Calculated properties

Ni5RhCu2 in Immm was studied in r2SCAN meta-GGA, where its net magnetization equals 0.49 μ_B/atom. Within r2SCAN meta-GGA, SrAl3 in P63/mmc is found to have a reflectivity (450 nm) of 63 %, a reflectivity (550 nm) of 64 %, a reflectivity (633 nm) of 64 % and a reflectivity (650 nm) of 65 %. Within r²SCAN+rVV10, BaCuAsS4 in I-4 is found to have a dNN(As–S) of 2.21 Å, a dNN(Cu–S) of 2.25 Å and a dNN(Ba–S) of 3.13 Å. Zr2AuGa3 in Cm was studied in r2SCAN meta-GGA, where its average interband ε₂ between 800 and 2500 nm equals 34. Within r2SCAN meta-GGA, BaSrPbO4 in Cmcm is found to have a dNN(Pb–O) of 2.13 Å, a dNN(Sr–O) of 2.43 Å and a dNN(Ba–O) of 2.48 Å. Within r2SCAN meta-GGA, Zr5PtZn4 in P4/mmm is found to have an atomic volume of 18.4 Å³ per atom. CrIrGa2 in Fm-3m was studied in r2SCAN meta-GGA, where its magnetization equals 0.69 T and its spin polarization ratio at the Fermi level equals 73 %. Within r²SCAN+rVV10, Pd2IrTe6 in C2/m is found to have a density of states at the Fermi energy including spin-orbit interaction of 0.40 per eV per atom. Within r2SCAN meta-GGA, CaAg6Al6 in Immm is found to have a heat of formation of -0.16 eV per atom. TlNiUS3 in Cmcm was studied in r2SCAN meta-GGA, where its ⟨V_Bader⟩(Tl) equals 29.8 Å^3, its ⟨V_Bader⟩(Ni) equals 12.6 Å^3, its ⟨V_Bader⟩(U) equals 18.8 Å^3 and its ⟨V_Bader⟩(S) equals 26.2 Å^3. Within r2SCAN meta-GGA, Ta6Nb5Au in Immm is found to have a ⟨V_Bader⟩(Ta) of 18.1 Å^3, a ⟨V_Bader⟩(Nb) of 16.7 Å^3 and a ⟨V_Bader⟩(Au) of 22.7 Å^3. Fe2PdPt9 in P4/mmm was studied in r2SCAN meta-GGA, where its magnitude of the Fe spin magnetic moment with spin-orbit coupling equals 3.53 μB and its total spin moment (SOC included) equals 9.67 μB per formula unit. Tm3Rh3Ga8 in Immm was studied in r2SCAN meta-GGA, where its average interband ε₂ between 800 and 2500 nm equals 35. Within r2SCAN meta-GGA, SrMg2In4 in I4/mmm is found to have a plasma energy of 5.61 eV, an rms band velocity at the Fermi level of 9.00 ×10⁵ m/s, a product of resistivity and mean free path of 14.9 ×10⁻¹⁶ Ω m², a minimum unscreened plasma frequency of 5.52 eV, a largest principal value of ωp of 5.66 eV and a ρ × λ (best axis) of 14.9 ×10⁻¹⁶ Ω m². Within r2SCAN meta-GGA, LaMg2Rh2 in I4/mmm is found to have an atomic volume of 20.4 Å³ per atom. Fe3Pd2Pt in Cmmm was studied in r2SCAN meta-GGA, where its net magnetization equals 1.77 μ_B/atom.